At the HISS level, Ag8Al(001) (No. 139) (slab thickness = 6.1 Å) (remark: doubtful: the k-mesh, or the interpolation on it, may be too coarse) shows a DOS within ~0.2 eV of EF of 0.255 states/eV per atom.

According to PBEsol+DMFT, Cr3Ir (No. 71) has a maximum PM-phase persistent d-shell moment of 0.264 μ_B, a largest instantaneous d-shell magnetic moment of 2.009 μ_B and a mass enhancement m*/m of 1.271.

At the RS-DDH level, N substituting for O in FrSbO3 (R-3) (1 in 18) (remark: doubtful) shows a theoretical max. energy gap near EF of 4.491 eV.

At the r2SCAN level, a neutral vacancy on the Sn sublattice (next to 1 Ge and 3 Sn) in ordered Sn0.5Ge0.25Si0.25 (No. 186) (32-atom simulation cell, with respect to the elemental phases) shows an energy of formation of 0.9 eV.